Computed values

We ran GGA-PBE on a neutral Ti vacancy (site 2 of 7) in HfTi7Si8 [Pm] (32-atom cell) and found that its density of states within about 0.4 eV of the Fermi level is 0.477 states/eV per atom.